| compound | space group | theory | result |
|---|---|---|---|
| BaPdUO6 | No. 163 | r2SCAN | nearest-neighbour Pd–O distance 2.01 Å; nearest-neighbour U–O distance 2.09 Å; nearest-neighbour Ba–O distance 2.69 Å |
| C12H10Cl2CuN2O5 | No. 2 | r2SCAN+rVV10 | nearest-neighbour H–O distance 0.97 Å; nearest-neighbour H–C distance 1.08 Å; nearest-neighbour C–O distance 1.22 Å; nearest-neighbour N–C distance 1.33 Å; shortest C–C distance 1.38 Å; nearest-neighbour N–Cu distance 2.01 Å |
| V2Rh3Pd3 | Pmmm | r2SCAN | nearest-neighbour V–Rh distance 2.65 Å; nearest-neighbour Rh–Pd distance 2.67 Å; shortest Pd–Pd distance 2.69 Å |
| SrLu2F8 | No. 12 | r2SCAN | nearest-neighbour Lu–F distance 2.20 Å; nearest-neighbour Sr–F distance 2.53 Å |
| NiRh5Ga6 | C2/m | r2SCAN | nearest-neighbour Rh–Ga distance 2.54 Å; nearest-neighbour Ni–Ga distance 2.56 Å |
| C20H13BrO5 | No. 2 | r2SCAN+rVV10 | nearest-neighbour C–H distance 1.08 Å; nearest-neighbour C–O distance 1.21 Å; shortest C–C distance 1.37 Å; nearest-neighbour C–Br distance 1.90 Å |
| Na2RaPb4 | No. 139 | r2SCAN | shortest Pb–Pb distance 3.21 Å; shortest Na–Na distance 3.32 Å; nearest-neighbour Ra–Pb distance 3.63 Å |
| C5H6ClN3 | No. 14 | r2SCAN+rVV10 | nearest-neighbour H–N distance 1.02 Å; nearest-neighbour C–H distance 1.08 Å; nearest-neighbour C–N distance 1.34 Å; shortest C–C distance 1.37 Å; nearest-neighbour C–Cl distance 1.74 Å |
| Er2(CO3)3 | I213 | r2SCAN | nearest-neighbour C–O distance 1.27 Å; nearest-neighbour Er–O distance 2.31 Å |
| CsCrP2Se2S5 | C2 | r2SCAN+rVV10 | nearest-neighbour P–S distance 2.02 Å; nearest-neighbour P–Se distance 2.18 Å; nearest-neighbour Cr–S distance 2.42 Å; nearest-neighbour Cs–S distance 3.54 Å |
| Rb3Li2UCl9 | No. 164 | r2SCAN+U | nearest-neighbour Li–Cl distance 2.35 Å; nearest-neighbour U–Cl distance 2.62 Å; nearest-neighbour Rb–Cl distance 3.35 Å |
| NH4KI2 | No. 141 | r2SCAN | nearest-neighbour N–H distance 1.02 Å; nearest-neighbour H–I distance 2.80 Å; nearest-neighbour K–I distance 3.58 Å |
| PdAu6Zn | No. 139 | r2SCAN | nearest-neighbour Au–Zn distance 2.82 Å; nearest-neighbour Pd–Au distance 2.82 Å; shortest Au–Au distance 2.84 Å |
| Mn3GeO4 | No. 31 | r2SCAN+U | nearest-neighbour Mn–O distance 1.93 Å; nearest-neighbour Ge–O distance 1.94 Å |
| Hf2ZnSi2 | No. 12 | r2SCAN | shortest Si–Si distance 2.38 Å; nearest-neighbour Zn–Si distance 2.40 Å; nearest-neighbour Hf–Si distance 2.71 Å |
| Ba2CuMgMn2F14 | P-1 | r2SCAN+U | nearest-neighbour Mn–F distance 1.82 Å; nearest-neighbour Cu–F distance 1.89 Å; nearest-neighbour Mg–F distance 2.05 Å; nearest-neighbour Ba–F distance 2.58 Å |
| Sc6NiCu5 | No. 65 | r2SCAN | nearest-neighbour Sc–Ni distance 2.76 Å; nearest-neighbour Sc–Cu distance 2.77 Å |
| Rb3Ac(AsO4)2 | No. 164 | r2SCAN | nearest-neighbour As–O distance 1.65 Å; nearest-neighbour Ac–O distance 2.46 Å; nearest-neighbour Rb–O distance 2.64 Å |
| Sc3Ir2Ga4 | No. 12 | r2SCAN | nearest-neighbour Ir–Ga distance 2.51 Å; nearest-neighbour Sc–Ga distance 2.82 Å |
| Ta4Nb4Au | I4/mmm | r2SCAN | shortest Ta–Ta distance 2.82 Å; nearest-neighbour Ta–Nb distance 2.85 Å; nearest-neighbour Ta–Au distance 2.87 Å |
| TiTaB2 | No. 38 | r2SCAN | shortest B–B distance 1.84 Å; nearest-neighbour Ti–B distance 2.37 Å; nearest-neighbour Ta–B distance 2.38 Å |
| V2CrB6 | No. 191 | r2SCAN | shortest B–B distance 1.71 Å; nearest-neighbour Cr–B distance 2.29 Å; nearest-neighbour V–B distance 2.29 Å |
| Sc6IrAu5 | No. 65 | r2SCAN | nearest-neighbour Sc–Ir distance 2.83 Å; nearest-neighbour Sc–Au distance 2.87 Å |
| Ca6Bi2ON | No. 225 | r2SCAN | nearest-neighbour Ca–N distance 2.41 Å; nearest-neighbour Ca–O distance 2.45 Å; nearest-neighbour Ca–Bi distance 3.44 Å |